{"compound": "MgZnGeSb2", "space_group": "P-6m2", "system": "at 1.5 GPa", "method": "r2SCAN meta-GGA", "calculated E_gap [eV]": 0.00}
{"compound": "alpha-Al2O3", "space_group": "R-3c", "system": "-1.2% biaxial strain in the (0001) plane", "observed": "unstrained Al2O3 (hR10, R-3c): band gap 8.7 eV (ceramic, >99% purity)", "method": "LAK", "calculated E_gap [eV]": 7.37}
{"compound": "Ca₃Cu₂FeO₆", "space_group": "#123", "method": "PET-OMat-S (machine-learned potential)", "remark": "without LO-TO splitting", "highest phonon wavenumber at q = 0 (without LO–TO splitting) [cm^-1]": 600}
{"compound": "AlB₃As₄", "space_group": "#44", "method": "PBE+D3(BJ)", "lowest optical-branch frequency at the BZ center (negative for an imaginary mode) [cm^-1]": -182.7}